compound  symmetry  functional  remark  mixing energy relative to Y2SbTe and Lu2SbTe in the R-3m structure [meV per atom]
Y3LuSb2Te2  Cm  PET-OMAD-S (machine-learned potential)  doubtful: the reference from which the result counts may be unsound  12.51